Calculated properties

Formula & System & Functional & Result \\
\hline
lone Cr adatom at a step of Cu(100) whose edge runs along a close-packed row & - & DFT (PBEsol) & energy change on moving from the terrace to the foot of the step -0.556 eV \\
bare Al(111) & ordered monolayer of the carboxylic acid C12H24O3 (R-COOH → RCOO* + ½ H2, R = 11-hydroxyundecyl), 4.84 molecules per nm², 1 per cell & rev-vdW-DF2 & N_gauche in the tails 0 per cell; average number of molecule–surface bonds 2 per molecule; average O–Al bond length (molecule–surface) 1.92 Å \\